| Formula | Space group | System | Method | Remark | Result |
|---|---|---|---|---|---|
| clean Ru(0001) surface | - | band of the torsion of CH3 bonded to three Ru (mixed with the rock of CH3 bonded to three Ru; one mode per cell) at the reacting site after the step InMe3 → InMe2* + Me*, 1.0 nm² cell | rev-vdW-DF2 | such values missed their lab check in r2SCAN+rVV10; the product may have lower forms | harmonic frequency 457 cm-1 |
| monoclinic HfO2 | - | La–Si complex (La_Hf–Si_Hf), charge -1, C1 symmetry, local vibrational mode: the highest of 3, mainly a stretch of O-Si | PBEsol at r2SCAN's lattice | its lab check passed, but had no case like this; the structure may be metastable in r2SCAN | harmonic vibrational frequency 920 cm-1 |
| α-cristobalite SiO2(101) surface with 4.9 single silanol groups per nm² | - | band of the umbrella of CH3 bonded to C (mixed with the C-C stretch of CH2 bonded to C and Ru; 4 modes per cell) at the reacting site after the step O-H* + Ru(EtCp)(dmpd) → O-Ru(dmpd)* + EtCpH (dmpd = 2,4-dimethylpentadienyl), 1.6 nm² cell | r2SCAN+rVV10 | such values missed their lab check in r2SCAN+rVV10; the product may have lower forms | harmonic band position averaged over modes with intensities as weights 1394 cm-1; harmonic wavenumber ν̃ of the deuterated analogue (D instead of H) 1176 cm-1 |
| β-Si3N4(0001) with 6.0 NH2 and 6.0 NH per nm² | - | loss peak (mostly the N-H stretch of NH bonded to two Si) in the infrared difference spectrum (after less before, reacting groups only, field normal to the surface, 20 cm-1 line width) of the step N-HfCl(NH2)2* + NH3 → N-Hf(NH2)3* + HCl (earlier: HfCl4 binds at N-H and loses Cl as HCl, then NH3 replaces the grafted group's Cl with NH2, releasing HCl (twice)), 1.5 nm² cell | r2SCAN+rVV10 | such values missed their lab check in r2SCAN+rVV10; the product may have lower forms | harmonic frequency 3438 cm-1 |
| clean W(110) surface | - | band of the Mo-O stretch of O bonded to Mo and two W (mixed with the symmetric W-O stretch of O bonded to Mo and two W; one mode per cell) at the reacting site after the step MoO2Cl2 → MoO2Cl* + Cl*, 1.1 nm² cell | DFT (PBEsol) | such values missed their lab check in r2SCAN+rVV10; the product may have lower forms | harmonic frequency 538 cm-1 |
| GaN | - | S replacing N, charge +1, C3v symmetry, local vibrational mode: the 2nd highest of 2, 2-fold degenerate, in a phonon gap | HSE06 at r2SCAN's lattice | its lab check passed, but had no case like this | harmonic vibrational frequency 402 cm-1 |
| 4H-SiC | P63mc | P on Si's site next to a vacancy of Si, 4H polytype, charge -2, C1 but nearly Cs symmetry, local vibrational mode: the 2nd highest of 3 found about its light atoms, mostly of atoms other than the defect's P, in a phonon gap | r2SCAN meta-GGA | its lab check passed, but had no case like this | harmonic vibrational frequency 720 cm-1 |
| clean Ir(111) surface | - | gain peak (mostly the rock of CH3 bonded to N; the lower in wavenumber of 2 such) in the infrared difference spectrum (after less before, reacting groups only, field normal to the surface, 20 cm-1 line width) of the step Ti(NMe2)4 → Ti(NMe2)3* + NMe2*, 1.0 nm² cell | r2SCAN+rVV10 | such values missed their lab check in r2SCAN+rVV10; the product may have lower forms | harmonic frequency 1068 cm-1 |